Crystal & Symmetry & Case & Method & Remark & Result & measured \\
\hline
Ni2CuAl & I4/mmm & (100) surface, 9.3 Å film & HSE06 & doubtful: it includes the strain energy of another functional's geometry & surface energy γ 2.0 J m⁻² & - \\
α-osmium tetraphosphide (010) & P21/c & 18.7 Å film & HSE06 & - & calculated band gap 1.0 eV & bulk OsP4 (r, CdP4 type, P21/c): band gap = 0.4 eV (powder, 300 to 500 K, thermal gap, twice the resistivity activation energy, resistivity vs temperature) \\
Zr2NbIn & P4/mmm & - & HSE06 & - & calculated band gap 0.0 eV & - \\
Be12Au & I4/mmm & neutral N interstitial, 52-atom cell, Au-rich & HSE06 & doubtful: it includes the strain energy of another functional's geometry & formation enthalpy 0.8 eV & - \\